Calculated properties

When germanium(II) selenide (GeSe) (No. 63) is calculated with r2SCAN+rVV10, the formation energy is -0.2 eV per atom. In the lab, GeSe (Pnma) shows a formation enthalpy of -50.3 kJ/mol (298.15 K, fluorine combustion calorimetry). When AlCu<sub>2</sub>S<sub>3</sub> (No. 9) is calculated with r2SCAN+rVV10, the formation energy is -0.7 eV per atom. When Ni<sub>7</sub>SbAs<sub>2</sub> (No. 139) is calculated with r²SCAN, the formation energy is -0.2 eV per atom. When Al<sub>5</sub>Zr<sub>4</sub> (No. 139) is calculated with r²SCAN, the formation energy is -0.5 eV per atom. When PbAs<sub>3</sub> (No. 12) is calculated with r²SCAN, the formation energy is 0.0 eV per atom. We ran r²SCAN on Tl<sub>2</sub>Y<sub>6</sub>C (No. 225) and found that its formation energy is -0.5 eV per atom. When Cd<sub>4</sub>Te<sub>3</sub>S (No. 156) is calculated with r2SCAN+rVV10, the formation energy is -0.5 eV per atom. We ran HSE06 on GaCdAgTe<sub>3</sub> (No. 20) and found that its formation energy is -0.5 eV per atom. We ran r²SCAN on V12CoGa3 (Pmmm) and found that its formation energy is -0.2 eV per atom. When SnGa<sub>4</sub>Se<sub>7</sub> (No. 7) is calculated with r2SCAN+rVV10, the formation energy is -0.7 eV per atom. When AlMnF<sub>5</sub> (No. 63) is calculated with HSE06, the formation energy is -3.4 eV per atom. When AlIr<sub>4</sub>Sc<sub>3</sub> (No. 47) is calculated with r²SCAN, the formation energy is -1.1 eV per atom. We ran HSE06 on Ga<sub>2</sub>Ag<sub>2</sub>SeS<sub>3</sub> (No. 5) and found that its formation energy is -0.6 eV per atom. When Mg16ZnAl12 (I-43m) is calculated with r²SCAN, the formation energy is 0.0 eV per atom. We ran r2SCAN+rVV10 on Sc<sub>3</sub>BiS<sub>6</sub> (No. 11) and found that its formation energy is -1.7 eV per atom. We ran r²SCAN on Ga<sub>2</sub>NiSe<sub>4</sub> (No. 164) and found that its formation energy is -0.6 eV per atom. When Zr<sub>2</sub>HfUC<sub>4</sub> (No. 160) is calculated with r²SCAN, the formation energy is -0.8 eV per atom. When V<sub>3</sub>NbO<sub>8</sub> (No. 38) is calculated with r2SCAN+U, the formation energy is -2.6 eV per atom. We ran r2SCAN+rVV10 on Y<sub>5</sub>PbTe<sub>4</sub> (No. 71) and found that its formation energy is -1.4 eV per atom. When Sc<sub>2</sub>SbS (No. 166) is calculated with r2SCAN+rVV10, the formation energy is -1.6 eV per atom. We ran r2SCAN+rVV10 on RhCaP (No. 62) and found that its formation energy is -1.1 eV per atom. We ran r²SCAN on Nb<sub>3</sub>P (No. 223) and found that its formation energy is -0.5 eV per atom. We ran HSE06 on β-lanthanum scandium borate and found that its formation energy is -3.2 eV per atom. We ran r²SCAN on Cs8NaAu6 (R-3) and found that its formation energy is -0.3 eV per atom. When Ca2NdTaO6 (P21) is calculated with r²SCAN, the formation energy is -3.4 eV per atom. We ran r²SCAN on Ta2NbB2 (P4/mbm) and found that its formation energy is -0.7 eV per atom. We ran r²SCAN on Fe2Be3B (R-3m) and found that its formation energy is -0.2 eV per atom. When KSmS2 (R-3m) is calculated with r²SCAN, the formation energy is -2.2 eV per atom. When In<sub>2</sub>MgY<sub>3</sub> (No. 65) is calculated with r²SCAN, the formation energy is -0.5 eV per atom. When Ag2ZnIn2S5 (Cm) is calculated with r²SCAN, the formation energy is -0.6 eV per atom. When Cu2TeBr (P4mm) is calculated with r²SCAN, the formation energy is -0.2 eV per atom. When SnSc<sub>2</sub>Te<sub>4</sub> (No. 62) is calculated with r²SCAN, the formation energy is -1.1 eV per atom.